Q: What does binary-encounter-Bethe (BEB) theory on Hartree-Fock orbitals with an ωB97M-V threshold give for gaseous MoO2Me (name: methyldioxomolybdenum) (remark: not checked against measurements; Hartree-Fock's electronic state may differ from DFT's)?
A: The total electron-impact ionization cross section at 10 eV is 0.0714 Å², the total electron-impact ionization cross section at 12 eV is 0.225 Å², the total electron-impact ionization cross section at 15 eV is 0.831 Å², the total electron-impact ionization cross section at 20 eV is 2.79 Å², the total electron-impact ionization cross section at 30 eV is 5.79 Å² and the total electron-impact ionization cross section at 50 eV is 8.50 Å².

Task: estimate the binary-encounter-Bethe (BEB) theory on Hartree-Fock orbitals with an ωB97M-V threshold result for gaseous GaMe2(dmp) (name: (3-dimethylaminopropyl)dimethylgallium) (remark: not checked against measurements).
Answer: total electron-impact ionization cross section at 10 eV 0.359 Å², total electron-impact ionization cross section at 12 eV 1.09 Å², total electron-impact ionization cross section at 15 eV 3.03 Å², total electron-impact ionization cross section at 20 eV 8.19 Å², total electron-impact ionization cross section at 30 eV 15.9 Å² and total electron-impact ionization cross section at 50 eV 22.6 Å²

Q: What does binary-encounter-Bethe (BEB) theory on Hartree-Fock orbitals with an ωB97M-V threshold give for gaseous SiHEt (name: ethylhydridosilicon) (remark: not checked against measurements)?
A: The total electron-impact ionization cross section at 10 eV is 0.469 Å², the total electron-impact ionization cross section at 12 eV is 1.13 Å², the total electron-impact ionization cross section at 15 eV is 2.28 Å², the total electron-impact ionization cross section at 20 eV is 4.49 Å², the total electron-impact ionization cross section at 30 eV is 7.47 Å² and the total electron-impact ionization cross section at 50 eV is 9.54 Å².

Task: estimate the binary-encounter-Bethe (BEB) theory on Hartree-Fock orbitals with an ωB97M-V threshold result for gaseous 1,4-C6H4F2 (name: 1,4-difluorobenzene) (remark: not checked against measurements).
Answer: total electron-impact ionization cross section at 10 eV 0.105 Å², total electron-impact ionization cross section at 12 eV 0.674 Å², total electron-impact ionization cross section at 15 eV 1.54 Å², total electron-impact ionization cross section at 20 eV 3.47 Å², total electron-impact ionization cross section at 30 eV 7.34 Å² and total electron-impact ionization cross section at 50 eV 11.2 Å²